formula; symmetry; method; remark; result
C1 O5 Pm2; #63; HSE06; 4f levels left out; calculated E_gap 5.6 eV
C2 Mo1 Sc1; #166; r2SCAN; -; "real part of the dielectric constant at a wavelength of 633 nm 8.5; imaginary part of the dielectric function at 633 nm 18"
Cs1 Pb2 Rb1 Sb2; #156; r²SCAN+rVV10; -; "shortest Pb–Sb bond length 3.01 angstrom; shortest Rb–Sb bond length 3.59 angstrom; shortest Cs–Sb bond length 3.72 angstrom"
As4 Cu1 Sn2 Zn1; #82; r²SCAN+rVV10; -; "5p orbital population per Sn atom (occupied states) 2.2; 4s orbital population per As atom (occupied states) 1.7; E_F-referenced center of mass of the occupied As 4s partial DOS -10.77 eV; 4p orbital population per As atom (occupied states) 3.9; E_F-referenced center of mass of the occupied As 4p partial DOS -2.80 eV"
BaSr2CdBr8; P2/m; r²SCAN+rVV10; -; "hole effective mass at 17° from [101] 3.5 m0; effective hole mass parallel to b 16 m0; hole effective mass at 18° from [101̄] 16 m0"
K3Tb2ErO6; C2/m; r2SCAN; -; "mean Bader charge on potassium atoms 0.81 e; mean Bader charge on terbium atoms 2.11 e; mean Bader charge on erbium atoms 2.12 e; mean Bader charge on oxygen atoms -1.46 e"
Ca2 Ge3 Hf1 Pt4; #115; r2SCAN; -; "wavelength of the reflectance dip 650 nm; reflectance R(λ_dip) 41 %"
Pt6 Sc1 Ta1; #123; r2SCAN; -; D(E_F) 0.095 per eV per atom
C1 Cu2 La6; #14; r2SCAN; -; "2p orbital population per C atom (occupied states) 3.0; E_F-referenced center of mass of the occupied C 2p partial DOS -2.02 eV"
Ba2NiAuN; P4/mmm; r2SCAN; -; "interband ε_2 at 0.5 eV 30; interband ε_2 at 0.75 eV 22; interband ε_2 at 1 eV 18; interband ε_2 at 1.25 eV 12; interband ε_2 at 1.5 eV 8.8; interband ε_2 at 2 eV 5.6"
Bi1 La1 Sn2; #123; r²SCAN+rVV10; -; "V_zz(La) 2.02 ×10²¹ V/m²; electric field gradient asymmetry η at the lanthanum nucleus 0.00; magnitude of the La quadrupole coupling constant 10.1 MHz; highest NQR transition frequency for La 2.16 MHz; V_zz(Sn) 18.5 ×10²¹ V/m²; electric field gradient asymmetry η at the tin nucleus 0.00"
Cd1 I8 Mn3; #166; r²SCAN+U+rVV10; -; energy separation to the next valence band of the same spin 0.00 eV
Cu1 La1 Zn11; #12; r2SCAN; -; "interband ε_2 at 0.5 eV 90; interband ε_2 at 0.75 eV 62; interband ε_2 at 1 eV 42; interband ε_2 at 1.25 eV 33; interband ε_2 at 1.5 eV 35; interband ε_2 at 2 eV 34"
In1 Na3 S3; #15; r²SCAN+rVV10; -; enthalpy of formation -1.2 eV atom⁻¹
As2 Ce1 O6 Rb2; #164; r2SCAN; -; average volume per atom 21 Å³ per atom
Li1 S8 Sc5; #216; r2SCAN; -; "electron density-of-states effective mass 1.1 m0; effective density of states at the conduction band edge at 300 K 3e+19 cm^-3; splitting between the lowest and second-lowest conduction bands 0.00 eV; effective mass of a hole (m*_h) 1.7 m0; hole DOS mass m_dh 3.6 m0; effective density of states in the valence band at 300 K 1.7e+20 cm^-3"
Au3 Bi8 Ni1; #148; r²SCAN+rVV10; -; D(E_F) 0.53 per eV per atom
barium hexafluorohafnate (BaHfF₆); #67; r2SCAN; -; "G 28.6 GPa; elastic modulus 75.2 GPa; negative ratio of transverse to axial strain 0.31; theoretical density 6.01 g/cc; bulk modulus under hydrostatic loading 58.7 GPa; universal anisotropy 4.0"
Ba1 Mg1 Si1; #62; r²SCAN shifted to the HSE06 gap; -; "refractive index extrapolated to infinite wavelength 4.53; high-frequency dielectric constant ε_∞ 20.5; 589 nm refractive index 4.07; Δn (long-wavelength limit) 0.417; 589 nm birefringence 0.518; direct absorption onset at α = 1 μm⁻¹ 0.41 eV"
YCu2ScTe4; P2/m; r²SCAN+rVV10; -; energy offset between the first and second valence bands 0.08 eV
Au1 In1 La2 Ru1; #11; r2SCAN; -; worst-axis resistivity scaling figure of merit ρ_0 × λ 30.1 ×10⁻¹⁶ Ω m²
Ge1 La1 Rh2 Sb1; #129; HSE06; -; calculated E_gap 0.0 eV
Al1 Co1 Cu2 Sc4; #166; r2SCAN; metallic, and in good metals electrons carry most of the heat; "bulk modulus divided by modulus of rigidity 1.93; speed of longitudinal sound waves 5.63 km s⁻¹; shear wave velocity 3.11 km s⁻¹; mean sound velocity v_m 3.47 km s⁻¹; Θ_D 400 K; κ_min 0.99 W/mK"
H5 Rb7 S1; #63; r²SCAN+rVV10; -; "formation energy relative to the convex hull 22 meV per atom; cohesive energy 2.06 eV atom⁻¹; theoretical density 2.83 g/cc"